First-principles data

r2SCAN meta-GGA gives Ca3Ga2P4 [Pnnm] a magnetic moment per atom of 0.00 μB per atom. r2SCAN meta-GGA predicts that Ba3Si6O12N2 [P-3] has a crystallographic density Dx of 4.18 g/cm3, a formation energy with respect to competing phases of -14 meV atom⁻¹ and an atomization energy per atom of 6.31 eV/atom. r2SCAN meta-GGA predicts that the (010) surface plane of Ir5PtBeZnAl4 [Imm2] has a ΔE_ads of undissociated H2O at the r²SCAN level of -0.50 eV. PET-MAD gives the (110) surface of Co2MnGe [Fm-3m] a MLIP molecular adsorption energy of N2 (MLIP-relaxed structures) of -1.33 eV. r2SCAN meta-GGA predicts that TaAu2 [I4/mmm] has a crystallographic density Dx of 18.28 g/cm3, a formation energy with respect to competing phases of 13 meV atom⁻¹, an atomization energy per atom of 5.02 eV/atom and a D(EF) of 0.53 per eV per atom. r2SCAN meta-GGA gives Pt15TcS16 [I-4] a largest atomic magnetic moment of 2.02 μB, a saturation magnetic polarisation Js of 0.00 T and an energy of the lowest non-ferromagnetic order relative to the ferromagnetic state of -1.8 meV per magnetic atom. rev-vdW-DF2 gives GdSnI8O23Cl [P1] (remark: the magnetic order is undecided) a magnetic moment per atom of 0.21 μB per atom. r2SCAN meta-GGA predicts that the (100) surface of W4Ni5Pt3 [P2] (no spin) has a surface energy of 2.43 J/m².